{"compound": "amorphous ZrO2 between TiN(001) electrodes with 5.2 more O per nm²", "system": "Zr atom (bonded to 6 O at 1.91 to 2.21 Å; 3.2 Å into the amorphous ZrO2 from the electrode's outer plane) in a stack", "method": "LAK ΔSCF on r²SCAN geometries", "remark": "atoms' shifts narrowly missed their lab check; one small model of the interface; a final state screened by an electron from the metal, up to 1 eV under the poorly screened one; the oxide's binding energies are probably too high", "Zr 3d binding energy relative to gas-phase ZrF4 (solid referenced to the Fermi level, gas to the vacuum level) [eV]": -9.49}
{"compound": "orthorhombic Hf0.5Zr0.5O2 between W(001) electrodes", "system": "Zr atom (bonded to 6 O at 2.07 to 2.40 Å; 3.1 Å into the orthorhombic Hf0.5Zr0.5O2 from the electrode's outer plane that the polarization points away from) in a stack", "method": "LAK ΔSCF on r²SCAN geometries", "remark": "atoms' shifts narrowly missed their lab check; one small model of the interface; a final state screened by an electron from the metal, up to 1 eV under the poorly screened one; the oxide's binding energies are probably too high", "Zr 3d binding energy relative to gas-phase ZrF4 (solid referenced to the Fermi level, gas to the vacuum level) [eV]": -9.37}